DFT results

Calculations on LiSrTa2O6F in Imma with DFT-r2SCAN yield a magnitude of C_Q(Sr) of 23.2 MHz, a highest-frequency Sr NQR line of 3.58 MHz, a V_zz at the F nucleus of 1.93 ×10²¹ V/m² and an asymmetry parameter of the electric field gradient at F of 0.63.
With r²SCAN+rVV10 shifted to the HSE06 gap, we obtain for Bi2MnTe4 (manganese bismuth telluride) in C2/m, monoclinic a calculated absorption onset relative to the band gap of 0.10 eV, a direct absorption onset at α = 10 μm⁻¹ of 1.59 eV, a direct absorption coefficient at 589 nm of 43 per μm and an ideal solar cell efficiency for a 0.5 μm thick absorber with direct absorption only of 30.5 %.
With DFT-r2SCAN, we obtain for U2Ru3Be in R-3m, rhombohedral an interband ε_2 at 0.5 eV of 94, an interband ε_2 at 0.75 eV of 72, an interband ε_2 at 1 eV of 70, an interband ε_2 at 1.25 eV of 59, an interband ε_2 at 1.5 eV of 50 and an interband ε_2 at 2 eV of 39.
With r²SCAN+rVV10, we obtain for Fr2PdBr6 in Fm-3m, cubic an average partial charge on francium by Bader partitioning of 0.85 e, an average partial charge on palladium by Bader partitioning of 0.73 e and an average partial charge on bromine by Bader partitioning of -0.41 e.
Calculations on Fe6RhPt5 in Immm, orthorhombic with DFT-r2SCAN yield a V_zz at the Rh nucleus of 2.66 ×10²¹ V/m² and an asymmetry parameter of the electric field gradient at Rh of 0.09.
Calculations on Sr4GaSn in C2/c, monoclinic with DFT-r2SCAN yield a ⟨V_Bader⟩(Sr) of 27.4 Å³, a ⟨V_Bader⟩(Ga) of 56.8 Å³ and a ⟨V_Bader⟩(Sn) of 76.7 Å³.
With DFT-r2SCAN, we obtain for TaPd2Au6 in C2/m a Ta–Pd nearest-neighbor distance of 2.79 Å, a Pd–Au nearest-neighbor distance of 2.81 Å and an Au–Au nearest-neighbor distance of 2.82 Å.
With DFT-r2SCAN, we obtain for Zr2Fe3Sn in P63/mmc a Sn 5p electron count per atom (filled states) of 3.3 and a mean energy of the filled tin 5p states measured from the Fermi level of -3.44 eV.